Computed values

When a C substitutional on N (next to 1 Al and 5 Ga) in orthorhombic ordered Ga0.75Al0.25N (Cmmm, No. 65) (25% C substitution) is calculated with PBE (remark: doubtful), the net spin magnetization integrated over the cell is 0.125 μ_B and the maximum local spin moment is 0.036 μ_B.
We ran PBEsol on a neutral Nb-site vacancy in rhombohedral VNbC2 (R-3m, No. 166) (28-site supercell) and found that its electronic DOS in a window of about ±0.4 eV centered on the Fermi energy is 0.389 states/eV per atom.